Computed values

crystal & space group & theory & remark & bulk over shear modulus & longitudinal sound speed [km/s] & transverse sound speed [km/s] & mean sound speed [km/s] & Debye temperature [K] & minimum lattice thermal conductivity [W/(m K)] \\
\hline
ErCd$_2$ & #191 & r2SCAN & metallic, and in good metals electrons carry most of the heat & 1.80 & 3.49 & 1.97 & 2.19 & 228 & 0.50 \\
Sr$_2$La$_4$P$_3$O$_2$ & #139 & r2SCAN+rVV10 & metallic, and in good metals electrons carry most of the heat & 2.00 & 4.83 & 2.65 & 2.95 & 301 & 0.66 \\
Ba8In & I4/mmm & r2SCAN & metallic, and in good metals electrons carry most of the heat & 1.54 & 2.15 & 1.27 & 1.40 & 107 & 0.17 \\
Y$_4$C$_7$ & #14 & r2SCAN & - & 1.78 & 6.79 & 3.85 & 4.28 & 523 & 1.4 \\
Na$_2$Ir(OH)$_6$ & #2 & r2SCAN+rVV10 & - & 1.77 & 3.93 & 2.23 & 2.48 & 356 & 1.1 \\
La$_4$Ru & #141 & r2SCAN & metallic, and in good metals electrons carry most of the heat & 2.00 & 2.88 & 1.58 & 1.76 & 161 & 0.32 \\
Ta2CrMn3 & R-3m & r2SCAN & metallic, and in good metals electrons carry most of the heat & 1.35 & 5.28 & 3.22 & 3.56 & 441 & 1.1 \\
Ba$_2$Fe$_6$O$_{11}$ & #58 & r2SCAN+U & - & 2.52 & 5.58 & 2.84 & 3.18 & 392 & 1.1 \\